Calculated properties

Compound & Space group & System & Theory & Remark & Result \\
\hline
Fe_5 on unpassivated Si(100) p(2×2) (buckled-dimer reconstruction) & - & non-reacted adsorption configuration & rev-vdW-DF2 & the same calculation in r2SCAN+rVV10 missed its lab check; an atom lies within the surface; rests on an intact structure that is metastable against reacting with the surface; the flat form isn't level & E_upright/heaped − E_flat 0.66 eV \\
O-doped 2H-WSe2 (P63/mmc, 6.25% of Se sites substituted, 2.0×10²¹ cm⁻³) & - & non-SOC calculation, bulk layered phase, ordered array of charge-neutral dopants, undoped lattice constants from r2SCAN+rVV10 & HSE06 on r²SCAN+rVV10 geometries & not checked against measurements & ratio of doped to pristine conduction band velocity where EF would lie with one electron per dopant, corrected for the array's zone folding 0.82; spectral weight of the unfolded conduction band at the level corresponding to one electron per dopant 71 %; fraction of conduction-band weight on oxygen at the level one electron per dopant would fill to 1.9 %; projection of the pristine host conduction band onto the atom the dopant replaces, at the Fermi energy assuming one electron per dopant 2.3 % \\
reaction Ru(EtCp)2* + O* → Ru(cyclo[C(CHCH3)CHCHCHCH])(EtCp)* + OH* on Ru(10-11) & - & - & harmonic transition-state theory on RPBE//rev-vdW-DF2 & an adsorbate's ring lies on the surface, and has nearly left its metal; a lower path, on which other bonds change too, may exist; the barrier may be too low, as DFT didn't follow the whole path & log10 of the site-normalized backward rate constant in s⁻¹ at unit coverages, 300 °C -9.6 \\
short-circuited CoAl/KNbO3/CoAl (001) heterostructure with Co-terminated CoAl and with KNbO3 in the tetragonal P4mm phase & - & N = 16 cation planes, terminations NbO2 (bottom) and KO (top), CoAl electrodes, CsCl structure, in-plane lattice set by the film, sharp interfaces, single domain, P toward the top interface & r²SCAN+rVV10 & the same calculation in HSE06 missed its lab check; carriers spilled into the film in r2SCAN+rVV10, so barriers and fields reflect a pinned band edge, not the interface & n-type SBH (polarization away from the interface) 0.44 eV; electron Schottky barrier height with polarization pointing toward the interface -0.17 eV; p-type Schottky barrier with polarisation pointing away from the interface 1.53 eV; hole barrier height for polarization directed toward the interface 2.15 eV \\
O vacancy with added 2 H near the interface of SiO2 on Si0.75Ge0.25(001) strained to Si & - & z = 0.3 Å into Si0.75Ge0.25, with z = 0 at interface 1 & DFT-HSE06 & one site in one model; a metastable level; this method missed its lab check & (+2/+1) charge transition level above the VBM of Si0.75Ge0.25 0.33 eV \\
amorphous In-Ga-O with In:Ga = 3:1 & - & O atom (bonded to 4 In; 2.83 Å from the defect) at an O vacancy (charge 0; the missing O was bonded to 3 In and 1 Ga; nearest metals In at 1.8 Å, In at 2.0 Å, Ga at 2.1 Å, In at 2.7 Å and Ga at 3.7 Å) & HSE06 on r²SCAN geometries & such values missed their lab check; a learned potential made the glass; it may ionize in a larger cell & ¹⁷O C_Q 2.89 MHz \\
amorphous In-Ga-O with In:Ga = 1:2 & - & O atom (bonded to 3 Ga at 1.85 to 1.96 Å) (the higher in coupling of 2 such), defect-free, melt-quenched sample 4 & r²SCAN with semicore states & such values missed their lab check; a learned potential made the glass & ¹⁷O C_Q 5.71 MHz \\
amorphous phase of InGaZnO4 (270 K/ps quench) & - & O atom (bonded to 2 Ga and 1 Zn; 2.33 Å from the defect) at an O vacancy with one H 2.7 Å away (charge -1; as H on metal; the missing O was bonded to 1 In, 1 Ga and 1 Zn; the metals nearest to the vacant site are In at 1.3 Å, Ga at 1.6 Å, Zn at 2.7 Å, In at 3.1 Å and Ga at 3.4 Å) & HSE06 on r²SCAN geometries & such values missed their lab check; a learned potential made the glass; metals trap two of the electrons, and in HSE06 such forms are almost never as stable as charge +1 & ¹⁷O C_Q 3.80 MHz \\
clean m-HfO2(001) & - & surface Hf atom (bonded to 6 O; 0.8 Å below the adsorbate-free surface's top heavy atom) beside intact adsorbed Si2H6, adsorbate coverage of 0.95 per nm² & HSE06 ΔSCF on r²SCAN+rVV10 geometries & its lab check passed, but had no case like this; the surface is metastable, as it has a lower form; at best metastable, as a reacted form is lower; a bond of the surface opens; less sure for a transition metal in a compound & Hf 4f7/2 BE shift from the substrate signal 0.11 eV \\
gaseous IrCp(C2H4)2 & - & name: (cyclopentadienyl)bis(ethylene)iridium & binary-encounter-Bethe (BEB) theory on G0W0 levels//ωB97X-D3(BJ) & not checked against measurements & peak electron-impact total ionization cross section (TICS) 32.4 Å²; electron impact energy at maximum σ_ion 69 eV \\
RuO2 & P42/mnm & (001) surface, rutile-type structure, 15.5 Å slab, relaxed in the 1×1 cell, cut between atomic planes 1.55 Å apart, with Ru and O outermost on both sides, for the outermost O atom & DFT-r2SCAN & - & vertical shift from the bulk lattice site (positive towards the vacuum) -0.08 angstrom; in-plane shift Δr∥ from the bulk lattice site 0.11 angstrom; Bader effective charge Q -0.87 e; shortest O-Ru interatomic distance 1.826 angstrom \\
4H-SiC & - & Fe dopant on a C site (FeC), 4H, C k site, neutral charge state, off-site Fe (interstitial–vacancy-like) & PBEsol (partly with r²SCAN force constants) + T-matrix & not checked against measurements; from a small supercell, whose images affect the defect strongly & lowest resonant phonon-scattering frequency, sharp or broad, from the scattering phase shifts 3.8 THz \\
Si vacancy with added H near the interface of pseudomorphic Si0.5Ge0.5 on Si(001) & - & 3.4 Å deep in Si, measured from interface 1 & DFT-HSE06 & one site in one model; not checked against measurements & passivation reaction energy relative to H2 molecules, with the Fermi level at Si0.5Ge0.5 midgap (negative if exothermic) -0.72 eV \\
CH3CH(CH3)NCHCH3 adsorbed on Al/Cu-terminated η2-CuAl(001) (axes b < c < a) & - & - & RPBE//rev-vdW-DF2 & the same calculation in rev-vdW-DF2 missed its lab check & E_ads (negative if bound) -0.47 eV; formation energy (gas-phase references: CH4, NH3, H2) 4.77 eV \\
zinc-blende BN & - & complex of a Si dopant on a B site and a B vacancy (SiB–VB), charge +1, spin 3/2, about Cs symmetry, nucleus: N with 2 B at 1.52 Å and 1 Si at 1.65 Å, 2.6 Å from the atom with the most spin & DFT-HSE06 & - & isotropic part of the nitrogen-14 hyperfine tensor 19.1 MHz; dipolar hyperfine coupling T of ¹⁴N (A∥ = A_iso + 2T) 5.32 MHz; e²Qq/h (¹⁴N) -0.70 MHz; quadrupole asymmetry parameter 0.06; integrated spin magnetization in the atom's Voronoi volume 0.307 electrons; s-projected spin magnetization within the atom's PAW sphere 0.023 electrons \\
rutile MgF2 & P42/mnm & Ru in an interstitial position (Ru_i) & r²SCAN with HSE06 band edges & a lower state may be missing; less sure for a partly filled d or f shell; an unsure finite-size correction; the carriers may be the host's own; a charge may not be stable; the host's gap may be too narrow & (3+/4+) defect level above the top of the valence band 0.85 eV; (3+/4+) defect level below the bottom of the conduction band 8.61 eV \\
Ta(CH3O)2(NH2)_ads → Ta(CH3OH)(CH3O)(NH)_ads on TaN(10-11) (ε phase, N surface termination) & - & - & rev-vdW-DF2 & - & nitrogen-hydrogen distance in the activated complex (bond being broken) 1.39 angstrom; O···H distance in the TS geometry (bond making) 1.17 angstrom; TS imaginary mode frequency with a frozen slab (absolute value) 920 1/cm; net atomic Bader charges summed over the adsorbate in the transition state 0.02 e; zero-point vibrational energy correction to the forward reaction barrier -0.14 eV \\
HfZrO4 & Pc & W on Hf's site next to interstitial O, polar orthorhombic phase, Hf and Zr in alternate (001) planes, charge -2, spin 1, about C1 symmetry, nucleus: Zr with 8 O at 2.06 to 2.87 Å, 3.51 Å from the atom with the most spin & r²SCAN on HSE06 geometries & not checked against measurements & CQ(⁹¹Zr) -17.1 MHz \\
alpha-AlF3 & R-3c & vanadium dopant on an Al site & DD-RSH-CAM & - & nearest-neighbour V–F distance, charge state +2 1.73 angstrom; off-centre displacement of the V atom at charge +2 0.00 angstrom; nearest-neighbour V–F distance, charge state +1 1.78 angstrom; off-centre displacement of the V atom at charge +1 0.00 angstrom; nearest-neighbour V–F distance, charge state 0 1.88 angstrom; off-centre displacement of the V atom at charge 0 0.00 angstrom \\
β-Si3N4 (0001) surface with NH2 and NH densities of 6.0 and 6.0 nm⁻², respectively & - & reaction N-H* + Sb(OEt)3 → N-Sb(OEt)2* + EtOH (first ligand exchange), slab model with a 1.50 nm² lateral cell & transition-state theory on ωB97M-V//r²SCAN+rVV10 with a CCSD(T) cluster correction & r2SCAN+rVV10 missed its lab check on barriers & log10 of the rate coefficient in s⁻¹ for crossing the barrier out of the adsorbed state at 100 °C 1.1; log10 of the rate coefficient in s⁻¹ for crossing the barrier out of the adsorbed state at 200 °C 3.5; log10 of the rate coefficient in s⁻¹ for crossing the barrier out of the adsorbed state at 300 °C 5.1; log10 of the rate coefficient in s⁻¹ for crossing the barrier out of the adsorbed state at 400 °C 6.2 \\
amorphous Ga-Zn-O with Ga:Zn = 1:2 & - & O atom (neighbours Ga at 1.85 Å (which has 4 O), Ga at 1.92 Å (4 O), Zn at 1.96 Å (4 O); 2.76 Å from the defect) at an O vacancy (charge 0; the missing O was bonded to 2 Ga and 1 Zn; nearest metals Zn at 1.5 Å, Ga at 1.9 Å, Ga at 2.4 Å, Zn at 3.2 Å and Zn at 3.4 Å) & r²SCAN with half a core hole & such values missed their lab check; a learned potential made the glass & shift in the O K-edge absorption threshold with respect to the same atom without the defect -0.36 eV; O K-edge absorption centroid shift relative to the same atom without the defect -0.27 eV \\
the reaction cyclo[CH(O)CHCHCHCH]* → (Cp)* + O* on Pt(111) & - & - & rev-vdW-DF2 & - & oxygen-carbon distance in the activated complex (bond being broken) 1.92 angstrom; TS imaginary mode frequency with a frozen slab (absolute value) 429 1/cm; net atomic Bader charges summed over the adsorbate in the transition state -0.43 e; zero-point vibrational energy correction to the forward reaction barrier -0.06 eV \\
ordered PbZr0.5Ti0.5O3 & R3m & Fe dopant on a Pb site (FePb), Wyckoff 3a site, 9-fold coordinated by O, mean neighbour distance 2.77 Å & r²SCAN with HSE06 band edges & a lower state may be missing; such peaks were too low in GaN; this method missed its lab check on levels & peak photon energy emitted if hole capture by the 0 charge state is radiative 0.80 eV \\
gas-phase protolysis NbCp(CO)4 + CH3OH → Nb(CH3O)(CO)4 + CpH & - & - & PBE0-D3(BJ)//ωB97X-D3(BJ) & the same calculation in ωB97M-V missed its lab check on activation energies; the saddle lies below the separated products & activation enthalpy at 298 K relative to the separated reactants on the singlet surface 111.3 kJ mol⁻¹ \\
clean (110)-oriented InSb surface & - & reaction SiH4(g) → SiH3* + H* (dissociative adsorption; SiH3 goes to the Sb atom and H to the In atom) at two bonded surface atoms (bare In and bare Sb), slab model with a 1.80 nm² lateral cell & rev-vdW-DF2//r²SCAN+rVV10 & not checked against measurements & pre-reaction adsorption energy, negative when bound -0.25 eV; ΔE_rxn from the separated reactants to the product 0.75 eV; reaction energy for the lowest-energy site found, from separated reactants to product -0.07 eV \\
the transition state of the gas-phase ligand exchange Ta(CH3)3I2 + Al(CH3)3 → Ta(CH3)4I + Al(CH3)2I & - & singlet path & ωB97X-D3(BJ) & - & bond-breaking Ta···I distance 2.75 angstrom; MBO(Ta–I) for the breaking bond 0.93; bond-breaking Al···C distance 1.98 angstrom; MBO(Al–C) for the breaking bond 0.98; forming Ta–C bond length 3.55 angstrom; Mayer's bond order for the nascent tantalum-carbon bond 0.09 \\
amorphous In-Zn-O with In:Zn = 1:5 & - & Zn atom (bonded to 4 O; 3.83 Å from the defect) at an O vacancy (charge 0; the missing O was bonded to 4 Zn; nearest metals Zn at 1.6 Å, Zn at 1.8 Å, Zn at 1.8 Å, Zn at 2.2 Å and Zn at 2.7 Å) & DFT-r2SCAN & such values missed their lab check; a learned potential made the glass; it may ionize in a larger cell & C_Q(⁶⁷Zn) 16.1 MHz; η (EFG) 0.49 \\
Mo(110)/a-SiO2/Mo(110) MIM structure with 1.8 added oxygen atoms per nm² & - & Si atom (bonded to 3 O at 1.65 to 1.71 Å and 1 C at 1.84 Å; bonded to the added C; 3.0 Å into the amorphous SiO2 from the electrode's outer plane) at C on O's site (1.4 Å outside the electrode's outer plane) in a stack & r²SCAN ΔSCF & atoms' shifts narrowly missed their lab check; one small model of the interface; the stack has a lower, rebuilt form; the oxide's binding energies are probably too high & Si 2p core-electron binding energy (CEBE) from the Fermi level, with one-line calibration to experiment 102.00 eV \\
Pd adatom on freestanding monolayer 1T-ZrSe2 & - & - & DFT-HSE06 & a hybrid suits the metal reservoir poorly; not checked against measurements & formation enthalpy of the neutral defect with respect to fcc Pd 0.00 eV \\
zinc-blende GaAs & F-43m & Cu in an interstitial position (Cu_i), q = +1 & HSE06 (partly with r²SCAN force constants) + T-matrix & not checked against measurements; the defect's scattering is probably a little low; a charged defect's resonance can depend on the cell's size; rough, as it relaxed to another structure than r2SCAN's; that move may be an artifact of one k-point & lowest resonant phonon-scattering frequency, sharp or broad, from the scattering phase shifts 1.5 THz \\
S on O's site near the interface of amorphous Al2O3 on monolayer MoS2 & - & 3.6 Å into the amorphous Al2O3 from interface 1, at a site bonded to 3 Al, Fermi level at the VBM of monolayer MoS2, against orthorhombic S8 and O2 molecules & r²SCAN+rVV10 & one site in one model; not converged with the cell's size; not checked against measurements & formation energy (q = +1) 3.89 eV \\
cubic diamond (C) & - & complex of a substitutional Ge impurity and the C self-interstitial (Ge_C–C_i), charge -1, Cs symmetry, local vibrational mode: the highest of 5 found about its light atoms, mainly a stretch of C-C & DFT-r2SCAN & the defect has a further local mode, which wasn't calculated & KE(defect C)/KE(mode) 0.52; fractional contribution to the mode kinetic energy from one C neighbor 1.32 Å from the defect's C 0.42; fractional contribution to the mode kinetic energy from one C neighbor 1.38 Å from the defect's C 0.05; angular deviation from ⟨100⟩ of the motion of the carbon atom in the defect 26 degrees \\